We ran r2SCAN on triclinic niobium-germanium (space group P1, #1) and found that its net magnetic moment μ is 0.00 Bohr magnetons per atom.
We ran HSE06 on triclinic O22Sr7W5 (space group P-1, #2) and found that its formation enthalpy is -2.67 eV per atom.
When monoclinic C9CsGaTe2 (space group P21/c, #14) is calculated with r2SCAN+rVV10, the density is 3.68 g/cm³, the energy above the convex hull of competing phases is 44 meV/atom, the cohesive energy is 6.25 eV per atom and the D(E_F) is 0.01 per eV per atom.
When Cs8MnSn8I7O48 (space group P312) is calculated with r2SCANh, the calculated E_g (with SOC) is 1.58 eV, the density is 4.71 g/cm³ and the energy above the convex hull of competing phases is 103 meV/atom.